A neutral In-site vacancy (V_{In}) in chalcopyrite copper indium sulfide (In-rich growth conditions) was studied in DFT-r2SCAN (remark: ends as Cu on In's site beside a vacancy of Cu), where its formation energy equals 2.39 eV. Within r²SCAN+rVV10, montroydite (HgO) (space group Pnma) is found to have a principal component of the electric field gradient at the mercury site of -58.0 ×10²¹ V/m², an asymmetry parameter of the electric field gradient at Hg of 0.28, a magnitude of the Hg quadrupole coupling constant of 543 MHz and a Hg NQR frequency ν_NQR (highest line) of 275 MHz. Within DFT-r2SCAN, Pd4CuAu (space group P4/mmm) is found to have a principal component of the electric field gradient at the gold site of 1.25 ×10²¹ V/m² and an asymmetry parameter of the electric field gradient at Au of 0.00. Nb2Ir2GaBi (space group No. 122) was studied in DFT-r2SCAN, where its magnitude of the Ir quadrupole coupling constant equals 333 MHz and its Ir NQR frequency ν_NQR (highest line) equals 182 MHz. Within r²SCAN+SOC, cesium chromium trichloride (space group No. 15) is found to have a m_orb(Cr) for M ∥ [1 0 −0.79] of -0.022 μB and an orbital moment μL of Cr for b-axis magnetisation of -0.013 μB. S vacancy in Ag2CdSnSeS3 (space group Cm) (site 4b at 0.37 0.26 0.24) was studied in DFT-HSE06 (remark: further charges may be stable), where its ε(+2/0) − Ev equals 0.24 eV and its Ec − ε(+2/0) equals 0.88 eV. YFeRuB2 (space group I-4m2) was studied in r²SCAN+SOC, where its magneto-crystalline anisotropy energy density K_MCA equals 1.82 MJ/m³, its magnetocrystalline anisotropy (MCA) equals 0.74 meV per magnetic atom, its μ₀H_K equals 12 T, its magnetic hardness parameter κ equals 3.97 and its theoretical (BH)_max equals 29 kJ/m³. GdP5 (space group No. 11) was studied in r²SCAN+SOC, where its magneto-crystalline anisotropy energy density K_MCA equals 0.20 MJ/m³ and its magnetocrystalline anisotropy (MCA) equals 0.16 meV per magnetic atom. niobium was studied in optB88-vdW, where its elastic stiffness coefficient c44 equals 8.5 GPa and its elastic stiffness coefficient c66 equals 8.5 GPa. In experiments on it, the C44 is 28 GPa (bcc, single crystal, ultrasonic). VCrAl (space group No. 107) was studied in DFT-r2SCAN, where its E_above_hull equals 24 meV per atom. Within r²SCAN+SOC, MnCoRh6 (space group No. 123) is found to have an orbital moment per Mn atom (M ∥ c) of 0.023 μB, a Mn orbital moment for magnetization along [110] of 0.025 μB and a Co orbital moment for magnetization along [110] of 0.083 μB. The 197Au Mössbauer parameters of CaAuZnGa2 (space group No. 44) was studied in DFT-r2SCAN, where its ΔEQ(Au) equals -1.44 mm/s, its principal component of the electric field gradient at the gold site equals -12.4 ×10²¹ V/m² and its asymmetry parameter of the electric field gradient at Au equals 0.76. Within DFT-r2SCAN, Rh4IrPd (space group No. 123) is found to have a principal component of the electric field gradient at the iridium site of 0.90 ×10²¹ V/m², an asymmetry parameter of the electric field gradient at Ir of 0.00, a magnitude of the Ir quadrupole coupling constant of 17.8 MHz and an Ir NQR frequency ν_NQR (highest line) of 8.88 MHz. The 197Au Mössbauer parameters of BaSrAu4 (space group No. 71) was studied in DFT-r2SCAN, where its ΔEQ(Au) equals 2.84 mm/s, its principal component of the electric field gradient at the gold site equals 26.8 ×10²¹ V/m² and its asymmetry parameter of the electric field gradient at Au equals 0.07. Within G0W0 from PBE, half-Heusler HoNiSb (r2SCAN-optimized structure) (remark: 4f levels left out) is found to have a calculated minimum vertical gap between the valence and conduction bands of 1.34 eV. Within DFT-r2SCAN, BaSr3Zn2 (space group No. 99) is found to have a net magnetization of 0.02 μB/atom.